Simulation summary

Q: What does PET-OMat-S (machine-learned potential) give for tetragonal NiHfSc (P4/nmm)?
A: The softest optical mode frequency at q = 0 (negative if unstable) is 89.28 cm⁻¹.

Q: What does GGA-PBEsol give for monoclinic Li3K2I5 (C2/m)?
A: The softest optical mode frequency at q = 0 (negative if unstable) is 34.94 cm⁻¹, the average high-frequency dielectric constant is 3.446 and the mean long-wavelength refractive index is 1.856.

Task: estimate the HSE result for Rh2AgIn (P4/mmm) (on the lattice of Rh2ZnIn).
Answer: softest optical mode frequency at q = 0 (negative if unstable) 161.8 cm⁻¹

Task: estimate the GGA-PBEsol result for rhombohedral AlGa3InSb5 (R3m) (biaxial ε∥ = +1%, (0001) plane).
Answer: elastic strain energy 1.953 meV/atom and mean in-plane stress (negative in compression) 1.031 GPa

Q: What does DFT-LDA give for monoclinic CdPb2O2I2 (C2/m)?
A: The speed of sound (shear waves, polycrystal) is 1.480 km/s and the Debye temperature from elastic wave velocities is 170.0 K.

Q: What does HSE give for Cs2CoRhS4 (Imm2)?
A: The enthalpy of formation is -0.77 eV/atom.

Q: What does PBEsol+DMFT give for tetragonal Hg2NiCo (P4/mmm) (remark: not the ground state)?
A: The largest persistent d-electron local moment in the paramagnet is 1.184 μB, the largest instantaneous d-shell magnetic moment is 1.656 μB and the mass enhancement factor is 3.874.

Task: estimate the PET-OMAD-S (machine-learned potential) result for tetragonal PtIr2Ti3 (P4/mmm).
Answer: softest optical mode frequency at q = 0 (negative if unstable) 60.92 cm⁻¹

Task: estimate the AM05 result for orthorhombic Sn5GeSi4 (Imm2) (remark: doubtful: the gap is so narrow that the bands may be inverted).
Answer: electron band mass 0.13 m₀

Task: estimate the GGA-PBEsol result for monoclinic Bi2Y2GdLa (C2/m).
Answer: net magnetization 1.28 μB per atom

Q: What does r²SCAN+rVV10 give for trigonal MoVSSe3 (P3m1)?
A: The highest spin moment of any atom is 1.067 μB.

Q: What does GGA-PBEsol give for SrLi2Te2 (I4/mmm)?
A: The bulk modulus K is 34 GPa.

Q: What does sX-LDA give for tetragonal IrW (P4/mmm)?
A: The calculated energy band gap is 0.00 eV.

Q: What does PET-MAD-S 1.6 (machine-learned potential) give for rhombohedral Li5HF4 (R-3m) (biaxial ε∥ = +1%, (0001) plane)?
A: The elastic strain energy is 0.781 meV/atom and the mean in-plane stress (negative in compression) is 1.539 GPa.

Task: estimate the DFT-LDA result for hexagonal InTi4GeN2 (P-6m2).
Answer: atomic volume 12.9 Å³ per atom

Q: What does GW (G₀W₀@HSE06) give for trigonal SnHfS4 (P3m1) (biaxial ε∥ = +1.5%, (0001) plane)?
A: The calculated energy band gap is 2.32 eV.

Task: estimate the rVV10 result for rhombohedral LuHBr (R-3m).
Answer: calculated energy band gap 0.00 eV

Q: What does PET-OMAD-S+D3(BJ) (machine-learned potential) give for InAl4As2Sb3 (Cm) (-1% uniaxial strain along [010])?
A: The atomic volume is 26.3 Å³ per atom.

Q: What does HSE give for rhombohedral Al6Si5 (R-3c) (biaxial ε∥ = -2.4%, (0001) plane)?
A: The softest optical mode frequency at q = 0 (negative if unstable) is 70.61 cm⁻¹.

Task: estimate the r²SCAN result for Sn2CGe (P3m1).
Answer: mass density 6.083 g/cm^3, nearest-neighbor distance averaged over all atoms 2.341 Å, a 3.925 Å, c lattice constant 19.77 Å and average distance from the Sn site to its first coordination shell 2.372 Å

Q: What does DFT-LDA give for hexagonal RbBrF2 (P63/mmc)?
A: The atomic volume is 24.5 Å³ per atom.

Q: What does mBEEF give for orthorhombic NbRb2SeI2Br3 (Fmm2) (remark: doubtful)?
A: The electron band mass is 1.66 m₀.

Task: estimate the GGA-PBEsol result for La2YCd3 (P-3m1).
Answer: calculated energy band gap 0.00 eV

Task: estimate the rVV10 result for hexagonal SnPd (P63/mmc).
Answer: density of electronic states g(E) within roughly 0.2 eV on either side of the Fermi level 0.539 states/eV per atom and average band velocity magnitude at EF 7.569 10⁵ m/s